Calculated properties

PBEsol run on sodium strontium sulfide (Na2SrS2) (space group P-3m1) finished: bulk modulus K = 39 GPa